DFT results

gaseous V(vinyl)Cl3⁺ (triplet, rearranged, cation of: trichloro(vinyl)vanadium) was studied in ωB97X-D3(BJ), where its Hirshfeld charge on the V atom equals 0.47 e, its least positive Hirshfeld charge on one Cl atom equals -0.05 e, its most positive Hirshfeld charge on one Cl atom equals 0.25 e, its Hirshfeld spin population on the V atom equals 1.86, its lowest Hirshfeld spin population on one Cl atom equals 0.02 and its highest Hirshfeld spin population on one Cl atom equals 0.04.

gaseous V(OH)3⁺ (doublet, cation of: trihydroxovanadium) was studied in ωB97X-D3(BJ), where its Hirshfeld charge on the V atom equals 0.90 e, its Hirshfeld charge on each hydroxo ligand equals 0.03 e, its Hirshfeld spin population on the V atom equals 1.04 and its Hirshfeld spin population on each hydroxo ligand equals -0.01.

Within ωB97X-D3(BJ), gaseous V(O)Me3⁺ (doublet, rearranged, cation of: trimethyloxovanadium) is found to have a Hirshfeld charge on the V atom of 0.69 e, a Hirshfeld charge on the O atom of -0.22 e, a Hirshfeld spin population on the V atom of 1.05 and a Hirshfeld spin population on the O atom of -0.10.

gaseous VO2(OH)⁺ (doublet, cation of: hydroxodioxovanadium) was studied in ωB97X-D3(BJ), where its Hirshfeld charge on the V atom equals 1.05 e, its least positive Hirshfeld charge on one lone O on the central V equals -0.11 e, its most positive Hirshfeld charge on one lone O on the central V equals -0.01 e, its Hirshfeld charge on the hydroxo ligand equals 0.06 e, its Hirshfeld spin population on the V atom equals -0.17 and its lowest Hirshfeld spin population on one lone O on the central V equals 0.21.

gaseous V(iPr)Cl3⁺ (triplet, rearranged, cation of: trichloro(isopropyl)vanadium) was studied in ωB97X-D3(BJ), where its Hirshfeld charge on the V atom equals 0.45 e, its least positive Hirshfeld charge on one Cl atom equals -0.07 e, its most positive Hirshfeld charge on one Cl atom equals 0.18 e, its Hirshfeld spin population on the V atom equals 1.85, its lowest Hirshfeld spin population on one Cl atom equals 0.01 and its highest Hirshfeld spin population on one Cl atom equals 0.04.

Within ωB97X-D3(BJ), gaseous V(NH2)3⁻ (quartet, anion of: triamidovanadium) is found to have a Hirshfeld charge on the V atom of 0.10 e, a Hirshfeld charge on each amido ligand of -0.37 e, a Hirshfeld spin population on the V atom of 2.81 and a Hirshfeld spin population on each amido ligand of 0.06.

gaseous V(NH2)3 (name: triamidovanadium) was studied in ωB97X-D3(BJ), where its Hirshfeld charge on the V atom equals 0.47 e, its least positive Hirshfeld charge on one amido ligand equals -0.17 e, its most positive Hirshfeld charge on one amido ligand equals -0.13 e, its Hirshfeld spin population on the V atom equals 1.97, its lowest Hirshfeld spin population on one amido ligand equals -0.01 and its highest Hirshfeld spin population on one amido ligand equals 0.02.

gaseous VCl3(SH) (name: trichloro(sulfanyl)vanadium) was studied in ωB97X-D3(BJ), where its Hirshfeld charge on the V atom equals 0.31 e, its Hirshfeld charge on each Cl atom equals -0.11 e, its Hirshfeld charge on the sulfanyl ligand equals 0.01 e, its Hirshfeld spin population on the V atom equals 0.97, its lowest Hirshfeld spin population on one Cl atom equals 0.01 and its highest Hirshfeld spin population on one Cl atom equals 0.05.

gaseous V(NMe2)3 (name: tris(dimethylamido)vanadium) was studied in ωB97X-D3(BJ), where its Hirshfeld charge on the V atom equals 0.41 e, its Hirshfeld charge on each dimethylamido ligand equals -0.12 e, its Hirshfeld spin population on the V atom equals 1.97 and its Hirshfeld spin population on each dimethylamido ligand equals -0.01.

Within ωB97X-D3(BJ), gaseous VO(OMe) (name: methoxooxovanadium) is found to have a Hirshfeld charge on the V atom of 0.69 e, a Hirshfeld charge on the lone O on the central V of -0.44 e, a Hirshfeld charge on the methoxo ligand of -0.25 e, a Hirshfeld spin population on the V atom of 2.12, a Hirshfeld spin population on the lone O on the central V of -0.13 and a Hirshfeld spin population on the methoxo ligand of 0.01.

gaseous VCl3(NMe2)⁻ (triplet, anion of: trichloro(dimethylamido)vanadium) was studied in ωB97X-D3(BJ), where its Hirshfeld charge on the V atom equals 0.27 e, its least positive Hirshfeld charge on one Cl atom equals -0.35 e, its most positive Hirshfeld charge on one Cl atom equals -0.34 e, its Hirshfeld charge on the dimethylamido ligand equals -0.23 e, its Hirshfeld spin population on the V atom equals 1.83 and its lowest Hirshfeld spin population on one Cl atom equals 0.04.

gaseous VO2Br (name: bromodioxovanadium) was studied in ωB97X-D3(BJ), where its Hirshfeld charge on the V atom equals 0.72 e, its Hirshfeld charge on each O atom equals -0.29 e and its Hirshfeld charge on the Br atom equals -0.14 e.

Within ωB97X-D3(BJ), gaseous VOBr2⁺ (singlet, cation of: dibromooxovanadium) is found to have a Hirshfeld charge on the V atom of 0.76 e, a Hirshfeld charge on the O atom of -0.12 e and a Hirshfeld charge on each Br atom of 0.18 e.

gaseous VH3 (name: vanadium trihydride) was studied in ωB97X-D3(BJ), where its Hirshfeld charge on the V atom equals 0.48 e, its Hirshfeld charge on each H atom equals -0.16 e, its Hirshfeld spin population on the V atom equals 2.09 and its Hirshfeld spin population on each H atom equals -0.03.

Within ωB97X-D3(BJ), gaseous V(O)H3 (name: trihydridooxovanadium) is found to have a Hirshfeld charge on the V atom of 0.52 e, a Hirshfeld charge on the O atom of -0.25 e and a Hirshfeld charge on each H atom of -0.09 e.